First-principles data

When Sc2TiSe4 (Cmmm, no. 65) is calculated with PBEsol, the lowest optical-branch frequency at the BZ center (negative for an imaginary mode) is 77.30 1/cm.
When CoInSi (P2_1/m, no. 11) is calculated with HISS, the lowest optical-branch frequency at the BZ center (negative for an imaginary mode) is 111.2 1/cm.
We ran PET-OMat-S (machine-learned potential) on Co2MnSn (Fm-3m) and found that its lowest optical-branch frequency at the BZ center (negative for an imaginary mode) is 203.4 1/cm.
When Ta3W4Ru (Pmm2, no. 25) is calculated with PBEsol, the lowest optical-branch frequency at the BZ center (negative for an imaginary mode) is 91.62 1/cm, the electron-phonon coupling constant λ is 0.575 and the mean free path of electrons at 300 K is 3.194 nm.
We ran PBEsol on BeZnSe2 (R-3m, no. 166) and found that its lowest optical-branch frequency at the BZ center (negative for an imaginary mode) is -54.44 1/cm.
We ran PBEsol on Ca2AgAl7 (P-4m2, no. 115) and found that its lowest optical-branch frequency at the BZ center (negative for an imaginary mode) is 70.20 1/cm, its phonon contribution to the basal-plane electrical resistivity at 300 K is 10.34 μΩ·cm, its c-axis electron-phonon resistivity at 300 K is 87.31 μΩ·cm, its electron-phonon coupling constant λ is 0.206 and its mean free path of electrons at 300 K is 16.27 nm.
We ran r2SCAN+D3(BJ) on BSe (boron monoselenide) (P-3m1, no. 164) and found that its lowest optical-branch frequency at the BZ center (negative for an imaginary mode) is 132.1 1/cm, its κl,avg (300 K) is 75.83 W/(m K), its κL (⊥ c, 300 K) is 111.5 W/(m K) and its average κL at 300 K (isotopically pure) is 152.0 W/(m K).
When CaAg (Cmcm, no. 63) is calculated with MACE-MPA-0 (machine-learned potential), the lowest optical-branch frequency at the BZ center (negative for an imaginary mode) is 69.06 1/cm.